Formula	Symmetry	Case	expt.	Functional	Remark	Result
ZrGaTl2	I4/mmm	-	-	HSE06	-	electronic DOS in a window of about ±0.2 eV centered on the Fermi energy 0.267 states/eV per atom; mean Fermi speed 8.529 10⁵ m/s
IrGa2	Fm-3m	-	-	PBEsol	-	electronic DOS in a window of about ±0.2 eV centered on the Fermi energy 0.425 states/eV per atom; mean Fermi speed 8.730 10⁵ m/s; Hill-averaged shear modulus GH 28.10 GPa; Hill-averaged Young's modulus 79.42 GPa; second-order elastic constant C11 179.7 GPa; second-order elastic constant C12 138.8 GPa
CaPtAu2	P4/mmm	-	-	BLYP	-	electronic DOS in a window of about ±0.2 eV centered on the Fermi energy 0.257 states/eV per atom; mean Fermi speed 7.740 10⁵ m/s; Drude plasma energy ħω_p averaged over directions 5.236 eV; bare in-plane plasma frequency ωp,ab 5.529 eV; Drude ħω_p (c-axis component) 4.595 eV; ρ0λ averaged over transport directions 19.18 10⁻¹⁶ Ω m²
NbRu3	I4/mmm	on the lattice of NbAl3	-	r2SCAN	-	electronic DOS in a window of about ±0.2 eV centered on the Fermi energy 1.238 states/eV per atom; mean Fermi speed 3.848 10⁵ m/s; Drude plasma energy ħω_p averaged over directions 6.423 eV; bare in-plane plasma frequency ωp,ab 5.999 eV; Drude ħω_p (c-axis component) 7.199 eV; ρ0λ averaged over transport directions 5.643 10⁻¹⁶ Ω m²
AgF2	P21/c	+0.5% biaxial strain in the (001) plane	-	TASK	-	electronic DOS in a window of about ±0.2 eV centered on the Fermi energy 0.408 states/eV per atom
ordered Ge0.5Sn0.5STe	P3m1	-	-	r2SCAN	-	electronic DOS in a window of about ±0.2 eV centered on the Fermi energy 0.311 states/eV per atom
WRu3Si4	R3	on the lattice of WRu3Ge4	-	mBEEF	-	electronic DOS in a window of about ±0.2 eV centered on the Fermi energy 0.604 states/eV per atom
LaPtP	P-6m2	-	-	WC+SOC	-	electronic DOS in a window of about ±0.2 eV centered on the Fermi energy 0.423 states/eV per atom; mean Fermi speed 3.247 10⁵ m/s
TiW4	I4/m	-	-	SG4	-	electronic DOS in a window of about ±0.2 eV centered on the Fermi energy 0.557 states/eV per atom
MnCoPtNi	Pmmm	+1.5% biaxial strain in the (001) plane, other dimensions held	-	PBEsol	-	electronic DOS in a window of about ±0.2 eV centered on the Fermi energy 1.240 states/eV per atom; mean Fermi speed 2.516 10⁵ m/s; spin polarisation in the vicinity of the Fermi level 23.50 %; maximum site-projected spin moment 2.968 μB; strain energy Es 8.454 meV/atom; mean in-plane stress σ∥ (positive = tensile) 6.882 GPa
Rh2AgCu3	P4/mmm	on the lattice of Rh2AgZn3	-	AM05	-	electronic DOS in a window of about ±0.2 eV centered on the Fermi energy 1.096 states/eV per atom; spin polarisation in the vicinity of the Fermi level -14.65 %; maximum site-projected spin moment 0.550 μB
WTaTiC3	P-6	-	-	r2SCAN+rVV10	-	electronic DOS in a window of about ±0.2 eV centered on the Fermi energy 0.903 states/eV per atom
TiMo3N4	P-6m2	-	-	r2SCAN	-	electronic DOS in a window of about ±0.2 eV centered on the Fermi energy 0.426 states/eV per atom
Ag3Pt5	Amm2	-	-	PBEsol	doubtful	electronic DOS in a window of about ±0.2 eV centered on the Fermi energy 0.791 states/eV per atom
blue gold (AuIn2)	-	-	-	BEEF-vdW	-	electronic DOS in a window of about ±0.2 eV centered on the Fermi energy 0.370 states/eV per atom; mean Fermi speed 11.35 10⁵ m/s; Drude plasma energy ħω_p averaged over directions 6.888 eV; ρ0λ averaged over transport directions 12.04 10⁻¹⁶ Ω m²
AgCu2AsTe4	I-42m	-	-	rev-vdW-DF2	-	electronic DOS in a window of about ±0.2 eV centered on the Fermi energy 0.431 states/eV per atom
BaMg4Ga2Al	P4/mmm	-	-	vdW-DF3-opt1	-	electronic DOS in a window of about ±0.2 eV centered on the Fermi energy 0.473 states/eV per atom
NaO3	P21	at 5 GPa	-	AM05	doubtful: the cell's symmetry or starting geometry may have kept it from a lower structure	electronic DOS in a window of about ±0.2 eV centered on the Fermi energy 1.001 states/eV per atom
SrAuIn2Ge	I4mm	+1% uniaxial strain along [110]	-	AM05	-	electronic DOS in a window of about ±0.2 eV centered on the Fermi energy 0.275 states/eV per atom
ScZrTi2Sb2	I4mm	-	-	TM	-	electronic DOS in a window of about ±0.2 eV centered on the Fermi energy 0.797 states/eV per atom
Ba2Ag	I4/mcm	on the lattice of Ca2Ag	-	r2SCAN	-	electronic DOS in a window of about ±0.2 eV centered on the Fermi energy 0.893 states/eV per atom; Drude plasma energy ħω_p averaged over directions 3.611 eV; bare in-plane plasma frequency ωp,ab 3.640 eV; Drude ħω_p (c-axis component) 3.551 eV; ρ0λ averaged over transport directions 17.18 10⁻¹⁶ Ω m²; resistivity–mean free path product in the basal plane 17.35 10⁻¹⁶ Ω m²
La2PdZnAs2O2	P-4m2	+0.8% biaxial strain in the (110) plane	-	HSE06	-	electronic DOS in a window of about ±0.2 eV centered on the Fermi energy 0.339 states/eV per atom; strain energy Es 0.948 meV/atom; mean in-plane stress σ∥ (positive = tensile) 1.025 GPa
IrSn2	P42/mnm	-	-	MGGAC	-	electronic DOS in a window of about ±0.2 eV centered on the Fermi energy 0.278 states/eV per atom
D022 VPt3	-	-0.75% uniaxial strain along [110]	unstrained VPt3 (phase not stated): ordered moment = 1 μB (for V, 1.7 K, atomically ordered)	r2SCAN	-	electronic DOS in a window of about ±0.2 eV centered on the Fermi energy 0.748 states/eV per atom; mean Fermi speed 4.068 10⁵ m/s; spin polarisation in the vicinity of the Fermi level 41.21 %; maximum site-projected spin moment 1.303 μB; strain energy Es 0.946 meV/atom; stress along the uniaxial loading direction (positive for tension) -2.865 GPa